clean (0001) facet of Ru, reaction HfCp2Cl2 → C10H9Cl2Hf* + H* (by C-H scission; HfCp2Cl2 = dichlorobis(cyclopentadienyl)hafnium) at a full inhibitor layer of acetylacetone (enol) (bound by Hacac → C5H7O2* + ½ H2; 2.5 per nm²), less one molecule per cell,, in-plane cell area 1.57 nm², pressure of the gas 10 Pa
functional: transition-state theory on optB88-vdW//r²SCAN+rVV10
remark: not checked against measurements; with estimated vibrations
Arrhenius Ea of the reaction from the adsorbed state at 250 °C: 1.00 eV
decadic logarithm of the rate coefficient in s⁻¹ for reaction out of the adsorbed state at 250 °C: 3.5
decadic logarithm of the reverse reaction rate constant, k in s⁻¹, at 250 °C: 10.1
decadic logarithm of the reaction probability per incident molecule at 250 °C: -3.4

gas-phase reaction Al(CH3)BrCl → Al(CH3)Cl + Br
functional: PBE0-D3(BJ)
remark: not checked against measurements
ΔH_298K of reaction: 416.1 kJ/mol
reaction entropy ΔS at T = 298 K and p = 1 bar: 128 J/(mol K)

surface-bound NH layer on (010)-oriented ScSi with scandium–silicon termination (unit cell with c < a < b), 1.16 nm² surface supercell
functional: rev-vdW-DF2
φ (coverage 0.9 nm⁻²): 2.98 eV
average QTAIM (Bader) charge per adsorbate at 0.9 nm⁻²: -1.40 e
φ (coverage 3.4 nm⁻²): 2.72 eV
average QTAIM (Bader) charge per adsorbate at 3.4 nm⁻²: -1.38 e
φ (coverage 11.2 nm⁻²): 2.31 eV
average QTAIM (Bader) charge per adsorbate at 11.2 nm⁻²: -1.37 e

zirconium nitride (ZrN) [#225], isolated 1.15 nm thick (100) slab, 5 monolayers, 300 K, transport along [001]
functional: RPBE on rescaled r²SCAN geometries
remark: not checked against measurements
ballistic Landauer conductance per unit width at μ − EF = -0.2 eV: 13.5 G₀/nm
ballistic Landauer conductance per unit width at μ − EF = -0.1 eV: 14.1 G₀/nm
ballistic Landauer conductance per unit width at μ − EF = +0.1 eV: 14.2 G₀/nm
ballistic Landauer conductance per unit width at μ − EF = +0.2 eV: 14.1 G₀/nm

Si, Cl interstitial defect, total magnetic moment 0 μB for q = +1 and 1 μB for q = 0
functional: HSE06
remark: depends on the cell's size; such energies were too low in their lab check
vertical photoionisation energy for electron release from charge state 0: 0.10 eV
vertical emission energy for radiative capture of a hole by the defect in charge state 0: 1.04 eV
E_opt (vertical), hole photoionization to the valence band from charge +1: 1.10 eV

fcc Ir(001)/N/fcc Ir(001) junction with 6.8 N atoms per nm², bottom layer named first, in-plane close-packed directions parallel
functional: r2SCAN
remark: an idealized interface
net Bader charge per unit area of the N: -6.2 e/nm²

4H-SiC, Mg at the Si position paired with Mg at the Si position, 4H polytype, charge state -1, C1 symmetry, close to Cs
functional: RPBE at r²SCAN's lattice
remark: the ground state's spin is unsure
⟨d(Mg–C)⟩ over 4 C neighbors of the defect Mg: 2.085 angstrom

polar orthorhombic (Pca21) ZrO2 with Y on 3.12% of the cation sites, Sc on 3.12% of the cation sites and compensating vacancies on 1.56% of the O sites, stress-free, one quasi-random Zr30YScO63 cell, uniform polarization reversal with oxygen crossing the cation planes, through Pbcm
functional: LDA
remark: not checked against measurements
activation barrier for ferroelectric switching: 133.7 meV per formula unit
ΔE between final and initial polarization states, E_final − E_initial, with dopants kept on their original sites: 2.2 meV per formula unit
half of the polarisation reversal 2P_s along the c-axis: 66.3 μC/cm²

amorphous SiO2 with 4.1 OH per nm², bis(ethylcyclopentadienyl)ruthenium adsorbed on a full inhibitor layer of acetic acid (bound by AcOH + OH* → C2H3O2* + H2O; 3.4 per nm²), less one molecule per cell,, 1.45 nm² cell
functional: transition-state theory on HSE06-D3(BJ)//r²SCAN+rVV10
remark: not checked against measurements; one patch of a glass that a learned potential made; the slab has a lower form; with estimated vibrations
Arrhenius E_des for intact molecular desorption at 250 °C: 0.73 eV
log10 of the rate constant for non-dissociative desorption in s⁻¹ at 150 °C: 9.5
log10 of the rate constant for non-dissociative desorption in s⁻¹ at 250 °C: 11.2
log10 of the rate constant for non-dissociative desorption in s⁻¹ at 350 °C: 12.3

amorphous AlN, reaction Al-N + HF → Al-F + H-N of one molecule with one Al-N bond, at one 1.86 Å bond picked for a low product, with the attacked Al bonded to 4 N, and the leaving N to 4 Al at angles of 94°, 101° and 139° to the bond
functional: PBE0-D3(BJ) on r²SCAN+rVV10 geometries
remark: a learned potential made the glass
calculated Eg(Γ) before the molecule arrives: 4.45 eV

indium zinc oxide (amorphous, 1 In per 1 Zn), O atom (neighbours Zn at 1.97 Å (which has 4 O), In at 2.12 Å (6 O), In at 2.16 Å (6 O), Zn at 2.22 Å (5 O)), pristine structure from quench run 2, 1 eV line broadening, absolute energy scale set by the measured peak of ZnO
functional: r²SCAN with half a core hole
remark: such values missed their lab check; a learned potential made the glass
oxygen K-edge XAS onset (0.25 Mb cross-section threshold): 531.61 eV
E_centroid (O K-edge XAS, 528–548 eV): 538.33 eV
position of the 1st of 3 absorption peaks at the O K edge: 533.8 eV
energy of the 2nd of 3 peaks in the O K-edge XANES: 538.7 eV
energy position of peak 3 of 3 in the O K-edge absorption spectrum: 544.2 eV

amorphous 5:1:3 indium-gallium-zinc oxide, Zn atom (with a share of the trapped electrons; neighbours O at 1.97, 2.02 and 2.04 Å; nearest metal Zn at 2.51 Å; 1.67 Å from the defect) at an O vacancy (charge 0; the missing O was bonded to 2 In and 2 Zn; nearest metals Zn at 1.7 Å, Zn at 1.8 Å, In at 2.4 Å, In at 2.7 Å and Zn at 2.7 Å)
functional: LAK on r²SCAN geometries
remark: such values missed their lab check; a learned potential made the glass
⁶⁷Zn quadrupole coupling constant (C_Q): -10.4 MHz
electric field gradient asymmetry parameter: 0.09

rutile TiO2 with 2 Al for Ti and 1 O vacancy in 16 formula units, lowest arrangement found, (100) film at 0% biaxial strain, space group Fmm2, the ideal rutile cell's axes, single domain at 0 K and fixed strain
functional: r²SCAN+rVV10 with PBEsol's Born charges and ε∞
remark: this method missed its lab check; functionals give different space groups; the cell is polar, so this may be a frozen ferroelectric's response; r2SCAN+rVV10 missed a lab check of how strain shifts anatase's soft mode; undoped rutile TiO2 comes out much too soft
field-induced polarization perpendicular to the film at 1 MV/cm, for the softer field polarity: 8.22 μC/cm²
volumetric energy storage density (ESD) at 1 MV/cm across the film thickness in the softer bias polarity: 3.95 J/cm³

amorphous 3:1:1 indium-gallium-zinc oxide, In atom (neighbours O at 2.08, 2.08, 2.12 and 2.14 Å; H at 1.82 Å; nearest metal Zn at 3.28 Å; 1.82 Å from the defect) at an O vacancy holding one H (charge +1; as H on metal; the missing O was bonded to 3 In; nearest metals In at 2.1 Å, In at 2.1 Å, In at 2.1 Å, Ga at 3.5 Å and In at 3.8 Å)
functional: r2SCAN
remark: not checked against measurements; a learned potential made the glass; without the cell's charged background, about 0.2 eV higher per unit of positive charge; with the core hole its sign may differ
initial-state ΔBE(In 1s) vs. the In mean in the defect-free film: 0.45 eV
initial-state In 1s core-level shift (CLS) from the same atom's binding energy in the pristine structure: 0.27 eV

step c-[CH2CH2CHCHCH2CHCHCH](ad) → c-[CH2CHCHCHCH2CHCHCH](ad) + H(ad) on the Si-terminated (011) facet of PtSi (b < a < c)
functional: rev-vdW-DF2
remark: not checked against measurements; the surface itself rearranges
surface reaction energy ΔE, each adsorbate in its own cell: -0.27 eV

rutile GeO2 [#136], Zn at the Ge position
functional: DD-RSH-CAM
shortest Zn–O separation, defect charge 0: 1.93 angstrom
Zn displacement from the ideal lattice site, charge state 0: 0.13 angstrom
shortest Zn–O separation, defect charge -1: 1.96 angstrom
Zn displacement from the ideal lattice site, charge state -1: 0.00 angstrom
shortest Zn–O separation, defect charge -2: 2.02 angstrom
Zn displacement from the ideal lattice site, charge state -2: 0.00 angstrom